## SrCaSiGeN2 (Pm)
GGA-PBEsol results
theoretical density: 4.363 g/cm3
average nearest-neighbour interatomic distance: 2.012 Å
cell length a: 7.213 Å
unit-cell parameter b: 3.666 Å
c: 7.382 Å
conventional-cell β: 90.42 degrees

## WMo2Se6, sheet
LAK results
electron affinity (EA): 3.6 eV

## tetragonal AgBiOSe (P4/nmm), (101) slab, thickness t = 11.0 Å
r²SCAN+D3(BJ)-ATM results
electron affinity (EA): 4.5 eV

## cubic Mg7Au (Fm-3m), neutral O interstitial (O_i), 64-atom host supercell
HISS results
remark: doubtful
D(E) averaged from about 0.4 eV below to about 0.4 eV above EF: 0.395 states/eV per atom

## NbPd8, slab cut parallel to the (100) plane, ~8 Å thick ({110} of the parent cubic lattice), outermost Pd replaced by Ag
HSE results
calculated band-gap energy: 0.0 eV

## NbS (P3m1), Lu substituting for Nb, 1 in 18
r²SCAN results
cell length a: 3.313 Å
c: 3.323 Å
average nearest-neighbor distance at the 6-coordinate dopant site: 2.579 Å
atomic volume change ΔΩ/Ω0: 1.282 %

## tetragonal Rb2TeCl4I2 (I4/m)
LDA results
G_Hill: 8.46 GPa
polycrystalline Young's modulus (Hill): 22.76 GPa
C11: 34.89 GPa
C12: 12.40 GPa
C13: 22.95 GPa
C33: 41.22 GPa

## hexagonal Ti5P3 (P6_3/mcm), vanadium at the Ti position (5-fold site), 1-in-20 replacement
GGA-PBEsol results
ΔE_sub: 0.8 eV

## orthorhombic BaAu (Pnma)
rMS-RPBEl results
D(E) averaged from about 0.2 eV below to about 0.2 eV above EF: 0.627 states/eV per atom

## Pd9CuZn2 (P4/mmm), Al substituting for Zn, 1 in 8
r²SCAN+SOC results
remark: doubtful: it includes the strain energy of another functional's geometry
ΔE_sub: -1.1 eV

## hexagonal LaAuSi (P6_3mc), neutral Au-on-Si antisite (AuSi), 24-atom host supercell
GGA-PBEsol results
average outward displacement of the defect's nearest neighbors: 0.210 Å
max. displacement of host atoms: 0.211 Å

## Hf3Zr3Ti2N8 (Cm), neutral N vacancy (next to 4 Hf, 1 Ti and 1 Zr), 48-atom cell
r²SCAN results
average outward displacement of the defect's nearest neighbors: 0.043 Å
max. displacement of host atoms: 0.068 Å

## monoclinic InTaO4 (C2/m), (001) slab, thickness t = 13.2 Å
HSE results
ionisation energy: 9.4 eV

## tetragonal Hf2CoN2 (I4/mmm), (001) slab, thickness t = 5.8 Å
GGA-PBEsol results
total magnetic moment per atom: 0.2 μB/atom

## YPdAs2 (P4/nmm), (100) surface, 12.0 Å film
r²SCAN results
average nearest-neighbour interatomic distance: 2.603 Å
slab thickness between the outermost nuclei: 11.30 Å
shortest interatomic distance: 2.342 Å

## orthorhombic La2Cu2Ga (Immm), (100) slab, thickness t = 4.3 Å
EV93 results
D(E) averaged from about 0.2 eV below to about 0.2 eV above EF: 1.067 states/eV per atom

## tetragonal Zr4RhGa (I422), (100) slab, thickness t = 16.6 Å
HSE12 results
D(E) averaged from about 0.2 eV below to about 0.2 eV above EF: 0.536 states/eV per atom

## hexagonal Ti2Cr2AlC3 (P6_3/mmc), Mn at the Cr position (MnCr), doped with 25% manganese
mBEEF results
D(E) averaged from about 0.4 eV below to about 0.4 eV above EF: 0.318 states/eV per atom
spin polarization near the Fermi level: 15.32 %
M_tot per cell: 8.181 μB
largest single-site spin moment (m_max): 2.330 μB

## Ba2LaRuO6 (P-1), Lu substituting for Ba, 25% Lu
PBE0 results
remark: not the ground state
M_tot per cell: 5 μB
largest single-site spin moment (m_max): 2.170 μB

## monoclinic HgTe (Cm)
r²SCAN results
calculated band-gap energy: 0.0 eV
observed: HgTe (zincblende, F-43m): band gap 0.0 eV (298 K, zero-gap, direct)

## RuB, slab cut parallel to the (10-10) plane, thickness ~12 Å, Ga replacing the outermost B atoms
HSEsol results
remark: doubtful
WF: 4.2 eV

## trigonal GaAl5As5Sb (P3m1), Se at the Sb position (SeSb), 1-in-4 replacement
GGA-PBEsol results
remark: doubtful
ΔE_sub: -0.8 eV

## tetragonal Rb2InBr5 (P4/mmm)
HSE results
C11: 19.67 GPa
C12: 1.63 GPa
C13: 3.87 GPa
C33: 37.87 GPa
C44: -0.73 GPa

## tetragonal SrPd4Si2 (P4_2/mnm), neutral missing Pd atom (VPd), 28-atom supercell, referenced to the pure elements
HSE results
remark: doubtful: it includes the strain energy of another functional's geometry
E_f: 2.2 eV

## tetragonal CeCuOS (P4/nmm), neutral missing O atom (VO), 32-atom supercell, referenced to the pure elements
r²SCAN results
remark: doubtful: it includes the strain energy of another functional's geometry
E_f: 5.7 eV

## Rh3Zn2Al (Cmmm), neutral Zn vacancy (site 3 of 3), 36-atom cell, from the pure elements
r²SCAN results
E_f: 2.9 eV

## monoclinic LaZn5Ga7 (C2), neutral La-on-Ga antisite (LaGa) (next to 7 Ga, 1 La and 6 Zn), 26-atom host supercell
r²SCAN results
average outward displacement of the defect's nearest neighbors: 0.139 Å
max. displacement of host atoms: 0.814 Å

## palmierite-type Ba3Nb2O8 (R-3m), Sb substituting for Nb, 1 in 4
GGA-PBEsol results
ΔE_sub: 5.1 eV

## orthorhombic Ir2Si (Pnma), (001) slab, thickness t = 15.3 Å
r²SCAN results
average nearest-neighbour interatomic distance: 2.414 Å
slab thickness between the outermost nuclei: 13.86 Å
shortest interatomic distance: 2.348 Å

## B2 TiRu (Pm-3m), As substituting for Ti, 1 in 16
GGA-PBEsol results
D(E) averaged from about 0.4 eV below to about 0.4 eV above EF: 0.301 states/eV per atom

## tetragonal Ca5Ag (P4/mmm), (110) slab, thickness t = 10.6 Å
r²SCAN+SOC results
remark: doubtful
D(E) averaged from about 0.2 eV below to about 0.2 eV above EF: 1.094 states/eV per atom

## ZrTiSn2Se8 (P3m1), Pb substituting for Sn (site 2 of 2), 1 in 6
LDA results
remark: doubtful: it includes the strain energy of another functional's geometry
ΔE_sub: 0.9 eV